First-principles data

compound & method & remark & result \\
\hline
N$_2$H$_4$(ads) → 2 NH$_2$(ads) on Ru(0001) & harmonic transition-state theory on rev-vdW-DF2 & this method missed its lab check on barriers & log10(k$_1$/s⁻¹), forward step, T = 200 °C 10.5; log10(k$_1$/s⁻¹), forward step, T = 300 °C 11.0; log10(k$_1$/s⁻¹), forward step, T = 400 °C 11.3; log10(k$_{rev}$/s⁻¹) at 300 °C, per site at unit coverages -4.2; log10 of the reaction probability per gas-surface collision at 300 °C 0.0 \\
*CCHCHCHCCC → *CCCHCHCCC + *H over Mo(110) & harmonic transition-state theory on optB88-vdW//rev-vdW-DF2 & the same calculation in rev-vdW-DF2 missed its lab check on barriers; the barrier may be far too high, as the path may not begin at the reactant's lowest pose & log10(k$_1$/s⁻¹), forward step, T = 200 °C 7.9; log10(k$_1$/s⁻¹), forward step, T = 300 °C 8.8; log10(k$_1$/s⁻¹), forward step, T = 400 °C 9.4; log10(k$_{rev}$/s⁻¹) at 300 °C, per site at unit coverages 3.8 \\